When Mn3Fe5 [Im-3m, No. 229] is calculated with DFT (PBEsol), the volume is 10.7 Å³/atom.
When ordered TlIn0.5Ga0.5Se2 [I-42m, No. 121] (uniaxially strained by +3% along [001]) is calculated with HSE06@PBE, the computed band gap is 1.27 eV.